| Crystal | Theory | m_e* [m₀] |
|---|---|---|
| sinkankasite MnAl(HPO4)2(OH)·6H2O | r2SCAN+U+rVV10 | 0.53 |